{"formula": "Ba₂EuReO₆", "sg": "Fm3̄m, no. 225", "xc": "PBEsol", "remark": "not the ground state", "net magnetic moment μ [Bohr magnetons per atom]": 0.69}
{"formula": "SrCaCoMoO₆", "sg": "I4̄, no. 82", "xc": "r2SCAN+rVV10", "net magnetic moment μ [Bohr magnetons per atom]": 0.30}